Calculated properties

crystal & method & net change in energy since the start [eV] \\
\hline
(2B + 1Si + 3H)/Si(001) in geometry 212733 & DFT-r2SCAN & -1.08 \\